DFT results

## Ti3Bi (space group I4/mcm)
PET-OMAD-S (machine-learned potential) results
cell volume per atom: 18.6 Å^3/atom